Computed values

Formula  Space group  Method  Direct absorption edge (α = 1 μm⁻¹) [eV]  Calculated optical absorption onset relative to Eg [eV]  Direct absorption edge (α = 10 μm⁻¹) [eV]  Linear absorption coefficient (direct transitions, 589 nm) [per μm]  Ideal solar cell efficiency for a 0.5 μm thick absorber with direct absorption only [%]
rhombohedral BiFe2InO6  R3, no. 146  r²SCAN+U shifted to the HSE06 gap  3.01  0.22  3.20  0.00  4.5
trigonal NaMo(SO4)2  P-3, no. 147  r²SCAN+U shifted to the HSE06 gap  4.81  0.84  5.24  0.00  0.0
monoclinic Ca2Ti6O11N2  Cm, no. 8  r²SCAN shifted to the HSE06 gap  3.26  0.31  3.37  0.00  2.3
Rb2TlVOF5  I4mm  r²SCAN+U shifted to the HSE06 gap  5.30  1.09  6.69  0.00  0.0